When monoclinic TiV$_{2}$NbO$_{8}$ (space group P2/m) (at 5 GPa) is calculated with DFT-LDA, the mean atomic volume is 9.9 Å³/atom.
When orthorhombic InAu$_{2}$Al$_{2}$P$_{5}$ (space group C222$_{1}$) is calculated with HSE, the calculated band gap is 0.00 eV.